DFT results

- α-cristobalite SiO2(101) with 4.9 Q3 silanols (single Si-OH) per nm², reaction O-Hf(NEtMe)3* + AcOH → O-Hf(NEtMe)2(OAc)* + HNEtMe (co-reactant's ligand exchange; following O-H* + Hf(NEtMe)4 → O-Hf(NEtMe)3* + HNEtMe; the grafted Hf is bonded to one O and one OH of the surface), 1.63 nm² cell: r2SCAN+rVV10 (remark: the saddle may be that of another motion) TS distance between the H and N atoms that become bonded 1.73 Å, TS distance between the Hf and O atoms that become bonded 3.38 Å, transition-state interatomic distance of the O–H bond broken in the reaction 1.02 Å, transition-state interatomic distance of the Hf–N bond broken in the reaction 2.11 Å, lower-bound estimate of the transition structure's imaginary frequency 43 cm⁻¹
- an O vacancy in amorphous InGaZnO4, mean over sites: HISS + transition-state theory with r2SCAN prefactors (remark: a learned potential made the glass; not checked against measurements) log10 of the vacancy jump rate in Hz at 100 °C, lowest-barrier jump, charge state +2 3.6, log10 of the vacancy jump rate in Hz at 250 °C, lowest-barrier jump, charge state +2 6.3, log10 of the vacancy jump rate in Hz at 400 °C, lowest-barrier jump, charge state +2 7.9
- AlCl3/GaN(10-10) adsorption system with a bare substrate, coverage 1.01 per nm², intact: HSE06-D3//r2SCAN+rVV10 (remark: not checked against measurements; counts from the monomer, though the vapour can be largely dimers; at best metastable, as a reacted form is lower in r2SCAN+rVV10) adsorption energy, defined as E(adsorbate/surface) − E(surface) − E(free adsorbate) -3.75 eV
- H-terminated Si(100)-(2×1) (one H per dimer atom), band of the Si-H stretch of SiH bonded to three Si (2 modes per cell) at the reacting site before the step Si-H* + MoO2Cl2 → Si-MoO2Cl* + HCl, 1.2 nm² cell: GGA-PBEsol average length of the bonds undergoing the stretching vibration 1.506 Å
- Ir in Fm-3m, substitutional Al solute on the Ir site at a coherent (111) twin boundary: r²SCAN (remark: not checked against measurements; the reference site may not be converged) ΔE_seg (site adjacent to the fault plane, nearest position, negative = segregation favored) -0.129 eV, ΔE_seg (most favorable site near the fault, negative = segregation favored) -0.133 eV
- an extra Mo atom in amorphous TiO2, charge +3, mean over cells: r2SCAN+rVV10 on r2SCAN geometries (remark: not checked against measurements; a learned potential made the glass; a lower path may be missing; charge or spin leaves the guest in some cells; an electronic state is unsure) migration barrier over 10 Å from the lowest-energy site 3.28 eV
- gas-phase ion-pair formation e⁻ + Al(O)Me → AlMe⁺ + O⁻ + e⁻: PBE0-D3(BJ)//ωB97X-D3(BJ) (remark: not checked against measurements) thermodynamic energy threshold E_thr at 0 K 11.33 eV
- Al6Re in Cmcm, native aluminum interstitial (Al_i): r2SCAN + defect scattering theory (remark: not checked against measurements; only the initial slope, as a whole at.% may add far less; a host atom left its site as it relaxed; another form has nearly the same energy) orientationally averaged specific residual resistivity (dilute limit) 56.6 μΩ cm per at.%, a-axis residual resistivity per atomic percent in the dilute limit 91.2 μΩ cm per at.%, b-axis residual resistivity per atomic percent in the dilute limit 42.3 μΩ cm per at.%, c-axis residual resistivity per atomic percent in the dilute limit 36.4 μΩ cm per at.%
- amorphous hydrogenated silicon with 10 at.% hydrogen content (simulated as H12Si108), one CO2 molecule, at one cell's bottleneck, in a ring of 16 Si atoms, centred 1.52 Å from the nearest atom of the undisturbed glass, closest contact C to H 1.97 Å: r2SCAN+rVV10 (remark: a learned potential made the glass; for the intact gas, which may also react with the glass) jump distance 2.4 Å, largest net host-atom displacement for the hop across the barrier 0.7 Å, energy barrier for that single jump from its higher-energy side at coarser settings 0.31 eV, single-hop migration barrier from the deeper site (coarser settings) 0.95 eV
- the gas-phase dissociative electron attachment e⁻ + HfF(OH)3 → HfF(OH)2⁻ + OH: r2SCAN-D4//ωB97X-D3(BJ) (remark: not checked against measurements) thermodynamic energy threshold E_thr at 0 K 5.01 eV
- AlH(CH3)2(ads) → Al(CH3)2(ads) + H(ads) on θ-CuAl2(001) (Al termination, Cu precoverage 21.9 nm⁻²), 1.46 nm² cell: r2SCAN+rVV10//rev-vdW-DF2 (remark: this method puts whole depositions too far uphill; the surface itself rearranges; the layer rearranges into a lower form than its reference; it may split as it lands; an adsorbed state may be short-lived; the layer has a lower arrangement that the search missed; the layer is metastable; the products may have a lower form, or attract) reaction energy with each species adsorbed separately 0.47 eV
- ZnO, manganese atom occupying a zinc lattice site (Mn_Zn), in the growth that favours it most, with chemical potentials relative to the elements of -0.78 eV for Mn and -0.1 eV for Zn: r2SCAN with HSE06 band edges (remark: an unsure finite-size correction; not checked against measurements) defect formation energy at the valence band maximum (q = +3) -2.13 eV
- SnS monolayer (SnS structure type), at +4% strain along the armchair axis with the other axis held, relaxed from a polar start: r2SCAN+rVV10 (remark: not checked against measurements) 2D stress in the armchair direction (tensile positive) 0.54 N/m, stress along the zig-zag direction (2D, positive for tension) 0.63 N/m
- polar o-phase (Pca21) Hf0.5Zr0.5O2 (001) film with 3 layers of metal ions and vacuum on both sides, polar axis c, Hf and Zr in alternate planes, with 1 × (OH⁻ added on the positive face and H⁺ added on the negative face) per 26 Å² cell: r2SCAN+rVV10 (remark: the same calculation in HSE06 missed its lab check; sensitive to the arrangement of H; the k-mesh can miss a band edge) IP (bulk VBM, P⁺ surface) 6.96 eV, ionization energy from the bulk VBM at the negative polar surface 7.24 eV
- magnesium- and germanium-codoped wurtzite AlN, with 4.17% and 4.17% of cation sites occupied, respectively, stress-free, one quasi-random Al44Mg2Ge2N48 cell: HSE static relative permittivity εr normal to c at constant strain 7.80, κ33 (static, fixed strain) 9.20
- gas-phase ion-pair formation e⁻ + SnMe3(GeH3) → SnMe3⁺ + GeH3⁻ + e⁻: B2GP-PLYP-D3(BJ)//ωB97X-D3(BJ) (remark: not checked against measurements) thermodynamic energy threshold E_thr at 0 K 7.64 eV
- (-221) twin boundary in monoclinic HfO2: GGA-PBEsol (remark: from thin grains and few k-points, so it can be tenths of an eV off; may depend on the cell's size) theoretical band-gap energy 4.23 eV
- SiCl4/4H-SiC(11-20) (bare), coverage 0.93 per nm², intact: ωB97M-V//r2SCAN+rVV10 (remark: the same calculation in r2SCAN+rVV10 missed its lab check; at best metastable, as a reacted form is lower in r2SCAN+rVV10) adsorption energy, defined as E(adsorbate/surface) − E(surface) − E(free adsorbate) -0.79 eV
- fcc Cu Σ3(111)[1-10] symmetric tilt GB (coherent twin) with N solute, 1.51 solute atoms per nm²: GGA-PBEsol (remark: the same calculation in r2SCAN missed its lab check) min. E_seg, E(most stable segregation site) − E(most stable site in bulk Cu) -0.09 eV
- β-Si3N4 in P63/m, germanium atom occupying a silicon lattice site (Ge_Si), charge -2, Ge relaxed off the site, like an interstitial beside a vacancy, no free-carrier scattering, averaged over directions: HSE06 (partly with r2SCAN force constants) + T-matrix and Boltzmann transport (remark: the same calculation in r2SCAN missed its lab check on dopants that give free carriers; the defect's scattering is probably a little low; may not be converged in the phonon mesh; this method makes the pure crystal's conductivity far too high) lattice contribution to the thermal conductivity at 300 K with 1 × 10¹⁷ defects per cm³ 203 W/m·K, lattice thermal conductivity at 300 K for a defect concentration of 1 × 10¹⁸ cm⁻³ 197 W/m·K, kL (300 K, defect conc. 1e19 cm⁻³) 158 W/m·K, lattice contribution to the thermal conductivity at 300 K with 1 × 10²⁰ defects per cm³ 78.7 W/m·K
- polar orthorhombic (Pca21) ZrO2 with La on 12.5% of the cation sites and F on 6.25% of the anion sites, stress-free, one quasi-random Zr28La4O60F4 cell: r²SCAN (remark: not checked against measurements) lattice parameter a 5.363 Å, unit-cell dimension along the b axis 5.151 Å, c-axis lattice parameter 5.205 Å
- p(2×1)-O/Mo(110) (0.5 ML, threefold hollow), N atom (in C2H6N; bonded to 2 C, and to 2 Mo of the surface) of reacted ZrCp(NMe2)3 (split into C9H17N2Zr (on Mo and O) and C2H6N (on Mo)), coverage 0.89 per nm²: r2SCAN ΔSCF on r2SCAN+rVV10 geometries (remark: its lab check passed, but had no case like this; other products may be lower) N 1s core-level binding energy (CLBE, Fermi-level reference, aligned to one measured peak) 398.26 eV
- HfSiO4 in I41/amd, interstitial H next to interstitial H, in its lowest form at each charge: r²SCAN (remark: the pair may not be bound; not checked against measurements) relaxation volume (charge state +2, electron reservoir at the VBM) 4.2 Å3, relaxation volume for q = +2, EF at the CBM 12.2 Å3, strain derivative of the defect formation energy, dE_f/dε, for biaxial tension in the (001) plane, q = +2, EF at the VBM -83 meV/%, strain sensitivity of the defect formation energy under [100] uniaxial tensile stress, signed minimum over orientations (q = +2, Fermi level at VBM) -105 meV/%, max ∂E_form/∂ε for [100] uniaxial stress, tension positive, maximum taken over orientations, charge state q = +2, εF = VBM 27 meV/%
- calcium- and silicon-codoped wurtzite AlN, with 25% and 25% of cation sites occupied, respectively, stress-free, one quasi-random Al24Ca12Si12N48 cell: HSE (remark: not checked against measurements) lattice parameter a 3.241 Å, c-axis lattice parameter 5.074 Å